DFT results

formula; symmetry; system; method; remark; result
AlN; No. 216; slip by 1/2[110] on the (001) plane, between atomic planes 1.09 Å apart; r2SCAN; not checked against measurements; "γ_usf, relaxed parallel as well as perpendicular to the slip plane 5119 mJ/m²; normalised shear displacement at the peak of the γ-line, relaxed laterally and along the normal 0.5"
Al2O3; No. 167; slip by 1/3[11-20] on the (0001) plane, between atomic planes 0.48 Å apart; PBEsol on r2SCAN geometries; not checked against measurements; unstable SFE with out-of-plane relaxation only 3891 mJ/m²
AlNi; No. 221; slip by 1/2[1-11] on the (110) plane, under 3% tensile strain along the plane's normal, counting the work against that constant stress; PBEsol on r2SCAN geometries; not checked against measurements; "unstable SFE with out-of-plane relaxation only 735 mJ/m²; generalised stacking fault energy at complete slip, with relaxation restricted to the normal direction 650 mJ/m²"
BN; No. 216; slip by 1/6[11-2] on the (111) plane, in the glide set, under 2% compressive biaxial strain in the plane; HSE06 on r2SCAN geometries; not checked against measurements; "unstable SFE with out-of-plane relaxation only 4274 mJ/m²; generalised stacking fault energy at complete slip, with relaxation restricted to the normal direction 154 mJ/m²"
ZrSi2; Cmcm; slip by [100] on (001), between atomic planes 1.83 Å apart, axes c < a < b; PBEsol on r2SCAN geometries; not checked against measurements; γ_usf, relaxed parallel as well as perpendicular to the slip plane 1392 mJ/m²
Zr; No. 194; slip by 1/3[2-1-10] on the (0001) plane; PBEsol on r2SCAN geometries; not checked against measurements; unstable SFE with out-of-plane relaxation only 449 mJ/m²
O2Ti; No. 136; slip on (110) with slip vector [001], between atomic planes 0.71 Å apart; LDA on r2SCAN geometries; not checked against measurements; γ_usf, relaxed parallel as well as perpendicular to the slip plane 1427 mJ/m²
Pt3Ti; Pm-3m; slip by 1/2[110] on (001), between atomic planes 1.96 Å apart; PBEsol on r2SCAN geometries; not checked against measurements; "unstable SFE with out-of-plane relaxation only 1015 mJ/m²; generalised stacking fault energy at complete slip, with relaxation restricted to the normal direction -12.2 mJ/m²"
CSi; No. 186; slip by 1/3[-1100] on the (0001) plane, 4H polytype, in the glide set, with 2×10²⁰ free electrons per cm³; HSE06 on r2SCAN geometries; not checked against measurements; "unstable SFE with out-of-plane relaxation only 3167 mJ/m²; generalised stacking fault energy at complete slip, with relaxation restricted to the normal direction -2.7 mJ/m²"
InSb; F-43m; slip by 1/2[1-10] on (110); LDA on r2SCAN geometries; not checked against measurements; γ_usf, relaxed parallel as well as perpendicular to the slip plane 784 mJ/m²
CuBe; Pm-3m; slip by 1/2[1-11] on (110); RPBE on r2SCAN geometries; not checked against measurements; γ_usf, relaxed parallel as well as perpendicular to the slip plane 644 mJ/m²
Au; No. 225; slip by 1/2[1-10] on the (111) plane; r2SCAN; not checked against measurements; "unstable SFE with out-of-plane relaxation only 223 mJ/m²; position of the unstable stacking fault as a fraction of the slip vector (normal relaxation only) 0.5; ideal shear strength (atoms relaxed only normal to the slip plane) 2.55 GPa"
NiSi2; No. 225; slip by 1/2[1-10] on the (111) plane, between atomic planes 1.56 Å apart, under 3% tensile strain along the plane's normal, counting the work against that constant stress; RPBE on r2SCAN geometries; not checked against measurements; unstable SFE with out-of-plane relaxation only 529 mJ/m²
CdSe; No. 216; slip by 1/2[1-10] on the (111) plane, in the glide set; r2SCAN; not checked against measurements; "unstable SFE with out-of-plane relaxation only 1926 mJ/m²; position of the unstable stacking fault as a fraction of the slip vector (normal relaxation only) 0.5; ideal shear strength (atoms relaxed only normal to the slip plane) 16.32 GPa"
Al3Ti; No. 139; slip on (112) with slip vector [1-10], between atomic planes 2.29 Å apart; LDA on r2SCAN geometries; not checked against measurements; unstable SFE with out-of-plane relaxation only 925 mJ/m²
SZn; No. 186; slip by 1/3[-12-10] on the (10-10) plane, between atomic planes 1.10 Å apart, between its closer planes; LDA on r2SCAN geometries; not checked against measurements; γ_usf, relaxed parallel as well as perpendicular to the slip plane 1238 mJ/m²